At the r²SCAN level, Ca6AgAuIn4 (space group I4/mmm) shows an average volume per atom of 26.9 Å³ per atom. According to HSE06, La3RhAl3Ge2 (space group P-62m) has an average volume per atom of 22.4 Å³ per atom.